First-principles data

crystal & symmetry & system & method & remark & surface energy per unit area [J/m²] \\
\hline
RuSeTe(100) surface & Pmn2_1 & 7.9 Å slab & DFT-LDA & doubtful: it includes the strain energy of another functional's geometry & 1.44 \\